Formula, Symmetry, Functional, Result
Y3CBi, "Cmmm, no. 65", r²SCAN, mean Bader basin volume V_Bader of Y 18.6 Å³; mean Bader basin volume V_Bader of C 19.7 Å³; mean Bader basin volume V_Bader of Bi 46.1 Å³
CaBi2ZrO6, R3, r²SCAN, bulk modulus divided by modulus of rigidity 3.16; speed of longitudinal sound waves 3.68 km/s; transverse sound velocity 1.73 km/s; average sound speed v_avg 1.95 km/s; ΘD 235 K; minimal lattice thermal conductivity (k_min) 0.65 W/mK
HfRhGe, Pnma, r²SCAN, C11 284 GPa; C12 131 GPa; C13 118 GPa; C22 276 GPa; C23 164 GPa; C33 313 GPa
SnGe3I8, "R-3m, no. 166", r2SCAN+rVV10, E_f -0.35 eV per atom
BiGdO3, "R-3, no. 148", r²SCAN, main component Vzz of the EFG tensor at Gd 6.98 ×10²¹ V/m²; Gd quadrupolar asymmetry parameter ηQ 0.00; absolute value of eQV_zz/h at the gadolinium nucleus 214 MHz; Gd NQR frequency ν_NQR (highest line) 107 MHz; main component Vzz of the EFG tensor at Bi -42.7 ×10²¹ V/m²; Bi quadrupolar asymmetry parameter ηQ 0.00
Ga6InCa2, "P-3m1, no. 164", r²SCAN, rigidity modulus 22.6 GPa; Young's modulus E 59.8 GPa; Poisson's ratio ν 0.32; calculated density 5.47 g/cm3; B 56.4 GPa; universal anisotropy index A^U 1.4
C13H10ClNO2, "P-1, no. 2", HSE, computed band gap 2.94 eV
ZnNi6MgN2, "Fm-3m, no. 225", r²SCAN, wavelength of the reflectance dip 510 nm; reflectivity at the dip wavelength 32 %